First-principles data

PET-OMAD-S (machine-learned potential) run on Hf2Nb16C15 (space group P1), far pair finished: pair interaction energy E_int (negative values indicate attraction) = 0.064 eV
PET-OMat-S (machine-learned potential) run on CdGa6N2P5 (space group #5), dopant pair: middle finished: pair interaction energy E_int (negative values indicate attraction) = -0.033 eV
rVV10 run on Ga9TeSe5S3 (space group #157), two dopants in close proximity finished: pair interaction energy E_int (negative values indicate attraction) = 0.074 eV
r2SCAN meta-GGA run on Cs4In2SeCl9 (space group #8), long dopant–dopant distance (remark: doubtful: the cells may be in different spin or electronic states, so their differences needn't come from the stated change) finished: pair interaction energy E_int (negative values indicate attraction) = -0.658 eV
MACE-MPA-0 (machine-learned potential) run on Ir-Nb-Sn compound Ir4NbSn7 (space group #38), dopant pair: middle finished: pair interaction energy E_int (negative values indicate attraction) = -0.146 eV
r2SCAN meta-GGA run on Ta2Mo2SSe6I (space group #6), two dopants in close proximity (remark: doubtful: it includes the strain energy of another functional's geometry) finished: pair interaction energy E_int (negative values indicate attraction) = 0.237 eV
DFT (PBEsol) run on Pb4O7Br (space group #44), two dopants in close proximity (remark: doubtful) finished: pair interaction energy E_int (negative values indicate attraction) = 1.000 eV
DFT (PBEsol) run on Cs4Tl2Rh2BrCl11 (space group #99), long dopant–dopant distance finished: pair interaction energy E_int (negative values indicate attraction) = 0.040 eV